Calculated properties

r²SCAN run on low-density amorphous InGaZnO4 (4.75 g/cm³), Zn atom (neighbours O at 1.89, 2.02 and 2.11 Å; H at 1.75 Å; nearest metal Ga at 2.82 Å; 1.71 Å from the defect) at an O vacancy holding one H (charge 0; as H on metal; the missing O was bonded to 1 In, 1 Ga and 1 Zn; nearest metals Zn at 1.7 Å, Ga at 1.9 Å, In at 2.8 Å, Ga at 3.2 Å and Zn at 3.7 Å) (remark: not checked against measurements; a learned potential made the glass; it may ionize in a larger cell; the isotropic part lacks core polarization; this form is never the stable one in HSE06) finished: isotropic part of the ⁶⁷Zn hyperfine interaction = 74.1 MHz, ⁶⁷Zn hyperfine principal value (smallest in magnitude) = 70.5 MHz, principal ⁶⁷Zn hyperfine coupling constant of intermediate magnitude = 71.4 MHz, principal value of A(⁶⁷Zn) with the largest magnitude = 80.3 MHz
PBEsol on HSE06 geometries run on SiO2 on 3C-SiC(001), model's 24 Si atoms bonded to four O in the amorphous SiO2 in a stack (remark: atoms' shifts narrowly missed their lab check; one small model of the interface; the frozen core made Si's shifts 12% too large in test molecules; includes this model's interface dipole) finished: mean initial-state Si 2p binding-energy shift (relative to the mean line inside the 3C-SiC) = 0.72 eV, lowest initial-state Si 2p binding-energy shift (relative to the mean line inside the 3C-SiC) = 0.31 eV, highest initial-state Si 2p binding-energy shift (relative to the mean line inside the 3C-SiC) = 1.15 eV
RPBE run on P substituting for Ti at the coincidence interface of C54 TiSi2(001) with Si-terminated 3C-SiC(111), one solute atom per 0.59 nm², matched at 3:7 surface cells, rotated by 10.7°, SiC strained by 1.6% and 1%, with a the shortest axis and c the longest (remark: the same calculation in r2SCAN missed its lab check; an idealized interface, with no sites tried inside the SiC; the two sides sheared, so it depends on the coverage; includes a transfer of charge that parted faces wouldn't have) finished: ΔW_sep per solute atom (Rice-Wang), solute on the SiC fracture surface, negative for embrittlement = -2.34 eV
transition-state theory on HSE06-D3(BJ)//r²SCAN+rVV10 run on amorphous TiO2 with 4.1 OH per nm², bis(cyclopentadienyl)ruthenium adsorbed, 1.46 nm² cell (remark: not checked against measurements; one patch of a glass that a learned potential made) finished: Arrhenius activation energy for molecular desorption (250 °C) = 1.12 eV, common logarithm of k_des in s⁻¹ for the molecularly adsorbed species leaving intact at 150 °C = 3.1, common logarithm of k_des in s⁻¹ for the molecularly adsorbed species leaving intact at 250 °C = 5.6, common logarithm of k_des in s⁻¹ for the molecularly adsorbed species leaving intact at 350 °C = 7.3, common logarithm of k_des in s⁻¹ for the molecularly adsorbed species leaving intact at 450 °C = 8.5
harmonic transition-state theory on RPBE//rev-vdW-DF2 run on surface reaction cyclo[BBB](ads) → BBB(ads) on Rh(111) (remark: the saddle has no imaginary mode on a rigid slab) finished: log10(kf/s⁻¹) at 200 °C = 12.8, log10(kf/s⁻¹) at 300 °C = 12.8, log10(kf/s⁻¹) at 400 °C = 12.8, log10 of the reverse rate constant in s⁻¹ at 300 °C = 5.3
PBEsol run on C54 TiSi2(001) / about 10 Å of melt-quenched TiN / C54 TiSi2(001) junction, the lowest in energy of 3 small samples, listed from the bottom up, close-packed rows parallel, with a the shortest axis and c the longest (remark: the same calculation in r2SCAN missed its lab check; a learned potential made the glass) finished: minimum rigid work of separation over all cuts = 3.62 J/m^2, rigid work of separation (between the lower TiSi2 and the TiN) = 3.62 J/m², rigid work of separation (between the TiN and the upper TiSi2) = 5.47 J/m²
ωB97M-V without VV10//ωB97X-D3(BJ) run on gaseous BiCl2, name: bismuth dichloride finished: molecular dipole moment = 3.66 D
ωB97M-V with measured sublimation enthalpies and rev-vdW-DF2's formation energy of the solid run on reaction 3 Rh(acac)3(g) + 2 Si2H6(g) → Rh3Si4(s) + 9 CH3CCH(g) + 9 CH2CO(g) + 3/2 H2(g) + 9 H2O(g), acac: acetylacetonate (remark: this method missed its lab check) finished: enthalpy of reaction at 298 K = 17.41 eV
ωB97M-V//ωB97X-D3(BJ) run on gaseous SnMe3(dmae), name: (2-dimethylaminoethoxo)trimethyltin (remark: the ion is at best metastable) finished: portion of the geometry-optimised anion's extra-electron orbital falling outside the shells occupied in the free atoms = 6 %, rms radius of the anion orbital holding the extra electron after geometry relaxation = 2.2 angstrom
CCSD(T)//ωB97X-D3(BJ) run on gas-phase dissociative electron attachment e⁻ + Mo(O)Me → MoMe + O⁻ (remark: not checked against measurements; some of this molecule's thresholds have a large triples correction) finished: thermodynamic energy threshold E_thr at 0 K = 4.77 eV
dielectric-dependent range-separated hybrid r²SCAN run on Cu_Sn point defect in suspended monolayer 1T-SnS2 (remark: such values missed their lab check) finished: acceptor level (0/−1) above Ev = 1.74 eV, acceptor level (0/−1) below Ec = 1.85 eV, (0/-1) charge transition level relative to the vacuum level = -6.29 eV, double acceptor level (−1/−2) above Ev = 3.09 eV, double acceptor level (−1/−2) below Ec = 0.50 eV, (-1/-2) charge transition level relative to the vacuum level = -4.94 eV
B2GP-PLYP-D3(BJ)//ωB97X-D3(BJ) run on the gas-phase dissociative electron attachment e⁻ + Co(CO)2(NO)(CNMe) → Co(CO)2(CNMe) + NO⁻, CNMe: methyl isocyanide (remark: not checked against measurements; spin-contaminated) finished: thermodynamic energy threshold E_thr at 0 K = 1.88 eV
r²SCAN-D4/SMD//B3LYP-D4 run on reaction in which aqueous H2O2 oxidizes the silicon–silicon bond of the SiH2(OH)-Si(GeH3)3 cluster model for SiGe, 3 further explicit waters, etchant at 1 mol/L, a second alternative to the lowest path found, multistep oxidation (remark: this method missed its lab check) finished: maximum Gibbs energy rise from the reactants or any minimum to a later transition state at 25 °C = 65.2 kJ/mol
PBEsol run on PtLa (space group Cmcm) (remark: not checked against measurements) finished: specific Sharvin conductance, (111) plane = 0.735 ×10¹⁵ S/m², ballistic conductance per area, mean over all planes = 0.683 ×10¹⁵ S/m²
scalar-relativistic ωB97M-V run on isolated system of one neutral zirconium atom and one neutral tin atom, lowest electronic state found, relative to the separate atoms (remark: not checked against measurements) finished: potential energy of interaction with the atoms 0.7 Å apart = 992.7 eV, potential energy of interaction with the atoms 0.8 Å apart = 590.7 eV, potential energy of interaction with the atoms 0.9 Å apart = 364.5 eV, potential energy of interaction with the atoms 1 Å apart = 234.6 eV, potential energy of interaction with the atoms 1.1 Å apart = 155.7 eV, potential energy of interaction with the atoms 1.2 Å apart = 105.0 eV
r²SCAN+rVV10//rev-vdW-DF2 run on reaction Rh(C2H4)2Cp(g) + SiHCl3(g) + 3/2 H2(g) → RhSi(s) + CpH(g) + 2 C2H4(g) + 3 HCl(g) (remark: this method missed its lab check, putting depositions too far uphill) finished: electronic energy of reaction = 1.14 eV, free energy of reaction, ΔGr, at 200 °C and a partial pressure of 1 bar for each gas = -0.74 eV, free energy of reaction, ΔGr, at 300 °C and a partial pressure of 1 bar for each gas = -1.13 eV, free energy of reaction, ΔGr, at 400 °C and a partial pressure of 1 bar for each gas = -1.50 eV
r²SCAN on r²SCAN+rVV10 geometries run on clean NiAl(110), intact adsorbed CF3COOH, coverage 1.08 per nm² finished: work function (WF) of the surface with the adsorbed species = 4.99 eV
PBEsol ΔSCF on r²SCAN geometries run on beta-Si3N4, platinum at an interstitial site, charge 0, atom: Si with 4 N at 1.74 to 1.77 Å, 2.7 Å from the defect (remark: such values missed their lab check; the frozen core may make Si's shifts 10 to 20% too large) finished: EB(Si 2p) − EB(Si 2p, perfect crystal) = 0.04 eV
ωB97M-V//ωB97X-D3(BJ) run on pre-reactive complex of MoO2Br2 and HOSiH2OSiH2OH leading to MoO(OSiH2OSiH2OH)(OH)Br2 in the gas phase, singlet; second reactant: a molecular model of a pair of neighbouring silanols; surface modeled: silica (remark: not checked against measurements) finished: 298 K enthalpy referenced to the isolated reactants = -47.1 kJ/mol
optB88-vdW//rev-vdW-DF2 run on N2* on PhEt-covered Ru(0001) (1.3 PhEt nm⁻²), 1.59 nm² cell, PhEt: ethylbenzene (remark: the same calculation in rev-vdW-DF2 missed its lab check on clean surfaces) finished: E_ads (negative if bound) = -0.74 eV
ωB97X-D3(BJ) run on gas-phase silylation Rh(CH2CHCHCH2)Cp + SiH4 → Rh(CH2CHCHCH2)(SiH3) + CpH finished: entropy of activation at 298 K with respect to the free reactants (singlet channel, 1 bar standard state) = -137.6 J/(mol K), change in zero-point energy on going from the free reactants to the singlet transition state = -1.5 kJ/mol
transition-state theory on rev-vdW-DF2//r²SCAN+rVV10 run on a-Ta2O5 (4.7 OH/nm²), reaction O-H* + Ru(tmm)(CO)3 → O-Ru(CO)3(tmm·H)* (Ru(tmm)(CO)3 = tricarbonyl(trimethylenemethane)ruthenium) at a full inhibitor layer of acetylacetone (enol) (bound by Hacac + OH* → C5H7O2* + H2O; 3.1 per nm²), 1.27 nm² cell, gas at 10 Pa (remark: not checked against measurements; one patch of a glass that a learned potential made; the product can fall back, so it assumes a further step that takes 1 s; the slab has a lower form; with estimated vibrations) finished: base-10 logarithm of the per-site net rate in s⁻¹ at 150 °C, assuming no competing reactions = -18.5, base-10 logarithm of the per-site net rate in s⁻¹ at 250 °C, assuming no competing reactions = -17.7, base-10 logarithm of the per-site net rate in s⁻¹ at 350 °C, assuming no competing reactions = -17.1
ωB97M-V/SMD//B3LYP-D4 run on first transition state in the aqueous cleavage of the Si-Sb bond of SiH2(OH)-SbH2 (a cluster model of antimony-doped silicon) by water, 3 further explicit waters, in pure water, direct path with no adduct; at this point: Si-O forms, Si-Sb breaks and H transfer finished: Wiberg index of the scissile Si–Sb bond to the leaving group = 0.29, q_IAO(central Si) = 1.27 e, net atomic charge of the leaving Sb from IAO population analysis = -0.49 e, WBI(Si–O, forming) = 0.59
ωB97M-V/C-PCM//B3LYP-D4 with no outer waters and a literature proton hydration energy run on [Ce(H3SiO4)(H2O)7]2+ = [Ce(H3SiO4)(OH)(H2O)6]+ + H+ (aqueous), ligand, in any protonation state: silicate (remark: the same calculation in ωB97M-V/SMD missed its lab check) finished: pKa (25 °C) = 6.4